| Compound | Symmetry | Case | Theory | Remark | Result |
|---|---|---|---|---|---|
| PdCuSn2 | #164 | (11-20) surface, 4.1 Å thick film | hybrid DFT (HSE06) | doubtful | density of states within about 0.2 eV of the Fermi level 0.355 states/eV per atom |
| Mg4Sc5Al | #123 | (110) surface, 9.9 Å thick film | DFT (r2SCAN) | - | density of states within about 0.2 eV of the Fermi level 1.247 states/eV per atom |
| plutonium antimonide | #225 | (001) surface, 6.2 Å thick film | PBEsol+SOC | - | density of states within about 0.2 eV of the Fermi level 3.671 states/eV per atom; largest spin moment on one atom 4.716 μB; largest orbital moment on one atom, in size 2.994 μB |
| TiTaW | #156 | (11-20) surface, 6.8 Å thick film | HSE12s | - | density of states within about 0.2 eV of the Fermi level 0.986 states/eV per atom |
| ZrNbGa | #139 | - | DFT (PBEsol) | - | density of states within about 0.2 eV of the Fermi level 0.812 states/eV per atom |
| Y3PS2 | #164 | (10-10) surface, 13.5 Å thick film | DFT (PBEsol) | - | density of states within about 0.2 eV of the Fermi level 0.416 states/eV per atom |
| MgGa2 | #194 | (0001) surface, 3.4 Å thick film | mBEEF | - | density of states within about 0.2 eV of the Fermi level 1.296 states/eV per atom |
| 2H-niobium(IV) telluride | - | two-dimensional (2D) nanosheet, N = 2 layers | r²SCAN+D3(BJ) | - | density of states within about 0.2 eV of the Fermi level 0.950 states/eV per atom |
| ScZrRuCo | F-43m | - | DFT (r2SCAN) | - | density of states within about 0.2 eV of the Fermi level 0.432 states/eV per atom; mean Fermi velocity 3.565 10⁵ m/s |
| ScNiSn | - | (100) film, about 10 Å thick | hybrid DFT (HSE06) | - | density of states within about 0.2 eV of the Fermi level 0.276 states/eV per atom |
| ZrNbN | P4/nmm | - | optB86b-vdW | - | density of states within about 0.2 eV of the Fermi level 0.479 states/eV per atom |
| MgYNi2Ga2 | #164 | (10-10) surface, 7.2 Å thick film | DFT (PBEsol) | - | density of states within about 0.2 eV of the Fermi level 0.570 states/eV per atom |
| Ti6CoSe2 | #189 | (10-10) surface, 5.9 Å thick film | DFT (r2SCAN) | - | density of states within about 0.2 eV of the Fermi level 1.373 states/eV per atom |
| MgPt5Al2 | #139 | (100) surface, 10.0 Å thick film | r²SCAN+D3(BJ)-ATM | - | density of states within about 0.2 eV of the Fermi level 0.429 states/eV per atom |
| Pt2AuAg8 | C2/m | (100) surface, 21.0 Å film | v2-sregTM | - | density of states within about 0.2 eV of the Fermi level 0.341 states/eV per atom |
| MgCo4Sn6 | #121 | (001) surface, 9.3 Å thick film | DFT (LDA) | - | density of states within about 0.2 eV of the Fermi level 0.542 states/eV per atom |